Simulation summary

[r2SCAN meta-GGA] Ag6PtPd5 (Immm): imaginary part of the interband dielectric function at 3 eV = 10, imaginary part of the interband dielectric function at 5 eV = 4.4
[r2SCAN meta-GGA] Ti3SiCN (P-3m1): imaginary part of the interband dielectric function at 0.5 eV = 58, imaginary part of the interband dielectric function at 0.75 eV = 50, imaginary part of the interband dielectric function at 1 eV = 51, imaginary part of the interband dielectric function at 1.25 eV = 41, imaginary part of the interband dielectric function at 1.5 eV = 31, imaginary part of the interband dielectric function at 2 eV = 19
[r2SCAN meta-GGA] Y2Os2Ge2B (C2/m): imaginary part of the interband dielectric function at 0.5 eV = 21, imaginary part of the interband dielectric function at 0.75 eV = 23, imaginary part of the interband dielectric function at 1 eV = 15, imaginary part of the interband dielectric function at 1.25 eV = 14, imaginary part of the interband dielectric function at 1.5 eV = 15, imaginary part of the interband dielectric function at 2 eV = 12
[r2SCAN meta-GGA] CoGe4 (I4/mmm): imaginary part of the interband dielectric function at 0.5 eV = 60, imaginary part of the interband dielectric function at 0.75 eV = 49, imaginary part of the interband dielectric function at 1 eV = 49, imaginary part of the interband dielectric function at 1.25 eV = 35, imaginary part of the interband dielectric function at 1.5 eV = 24, imaginary part of the interband dielectric function at 2 eV = 21
[r2SCAN meta-GGA] Rh5Ti4Ca (P4/mmm): imaginary part of the interband dielectric function at 3 eV = 19, imaginary part of the interband dielectric function at 5 eV = 11
[r2SCAN meta-GGA] Tm2NiAs2 (P63/mmc): imaginary part of the interband dielectric function at 0.5 eV = 1.4, imaginary part of the interband dielectric function at 0.75 eV = 7.0, imaginary part of the interband dielectric function at 1 eV = 15, imaginary part of the interband dielectric function at 1.25 eV = 20, imaginary part of the interband dielectric function at 1.5 eV = 20, imaginary part of the interband dielectric function at 2 eV = 8.1
[r2SCAN meta-GGA] La2Rh2Cd (P4/mbm): imaginary part of the interband dielectric function at 3 eV = 12, imaginary part of the interband dielectric function at 5 eV = 7.7
[r2SCAN meta-GGA] NbRuPd2 (Pmma): imaginary part of the interband dielectric function at 0.5 eV = 79, imaginary part of the interband dielectric function at 0.75 eV = 65, imaginary part of the interband dielectric function at 1 eV = 56, imaginary part of the interband dielectric function at 1.25 eV = 49, imaginary part of the interband dielectric function at 1.5 eV = 40, imaginary part of the interband dielectric function at 2 eV = 40
[r2SCAN meta-GGA] RhV3Hf2 (R-3m): imaginary part of the interband dielectric function at 0.5 eV = 83, imaginary part of the interband dielectric function at 0.75 eV = 79, imaginary part of the interband dielectric function at 1 eV = 50, imaginary part of the interband dielectric function at 1.25 eV = 46, imaginary part of the interband dielectric function at 1.5 eV = 49, imaginary part of the interband dielectric function at 2 eV = 29
[r2SCAN meta-GGA] InRh3Mg3 (R-3m): imaginary part of the interband dielectric function at 3 eV = 7.9, imaginary part of the interband dielectric function at 5 eV = 6.2
[r2SCAN meta-GGA] Mn4CoCuS8 (F-43m): imaginary part of the interband dielectric function at 3 eV = 8.9, imaginary part of the interband dielectric function at 5 eV = 5.2
[r2SCAN meta-GGA] BaCu2Ge (Pmmn): imaginary part of the interband dielectric function at 0.5 eV = 13, imaginary part of the interband dielectric function at 0.75 eV = 23, imaginary part of the interband dielectric function at 1 eV = 21, imaginary part of the interband dielectric function at 1.25 eV = 20, imaginary part of the interband dielectric function at 1.5 eV = 17, imaginary part of the interband dielectric function at 2 eV = 17
[r2SCAN meta-GGA] Mo6NbTa5 (Immm): imaginary part of the interband dielectric function at 0.5 eV = 46, imaginary part of the interband dielectric function at 0.75 eV = 32, imaginary part of the interband dielectric function at 1 eV = 27, imaginary part of the interband dielectric function at 1.25 eV = 29, imaginary part of the interband dielectric function at 1.5 eV = 20, imaginary part of the interband dielectric function at 2 eV = 16
[r2SCAN meta-GGA] Co5Ga3 (Cmmm): imaginary part of the interband dielectric function at 0.5 eV = 42, imaginary part of the interband dielectric function at 0.75 eV = 28, imaginary part of the interband dielectric function at 1 eV = 37, imaginary part of the interband dielectric function at 1.25 eV = 33, imaginary part of the interband dielectric function at 1.5 eV = 22, imaginary part of the interband dielectric function at 2 eV = 13
[r2SCAN meta-GGA] SnMn3C (Pm-3m): imaginary part of the interband dielectric function at 0.5 eV = 41, imaginary part of the interband dielectric function at 0.75 eV = 39, imaginary part of the interband dielectric function at 1 eV = 41, imaginary part of the interband dielectric function at 1.25 eV = 35, imaginary part of the interband dielectric function at 1.5 eV = 24, imaginary part of the interband dielectric function at 2 eV = 18
[r2SCAN+rVV10] Ca2RhAl (R3m): imaginary part of the interband dielectric function at 3 eV = 5.8, imaginary part of the interband dielectric function at 5 eV = 2.7